Simulation summary

When interstitial H in Ni3Sb (Pmmn) is calculated with DFT-r2SCAN, the binding energy of one added H atom is -0.36 eV, the volume that one added H atom takes up is 3.4 Å³ and the change of the cell's net moment with one H atom added is 0.00 μB. We ran VASP (PBEsol, Makov-Payne) on vacant four-coordinate lattice site next to Al in HfO₂ at a chemical potential offset Δμ(O) = −3 eV and found that its relaxation energy of the first electron is 1.21 eV and its optical depth of the first electron is 2.31 eV. When KSnF₃ (Pnma) is calculated with DFT-r2SCAN, the formation energy is -2.66 eV per atom. When VOF₃ (Cc) is calculated with r2SCAN+rVV10, the density is 3.46 g/cm³, the energy above competing phases is 24 meV/atom and the cohesive energy is 4.95 eV/atom. In the lab, VOF3 (phase not stated) shows a density of 2.459 g/cm³ (293 K, pycnometry). We ran r2SCAN+rVV10 on the (0001) surface of Mg2PtSi (P63/mmc) and found that its work function is 2.29 eV. We ran DFT-PBE on NiPt₂Zn₃Sb₃ (P3m1) and found that its magnetic moment is 0.00 μB per atom. We ran DFT-PBE on WIr₃ (Pm-3m) and found that its density is 21.38 g/cm³, its energy above competing phases is 74 meV/atom, its cohesive energy is 7.88 eV/atom and its states at Fermi level is 0.70 per eV per atom. When BaPd₃ (R-3m) is calculated with DFT-r2SCAN, the volume is 20.4 Å³ per atom.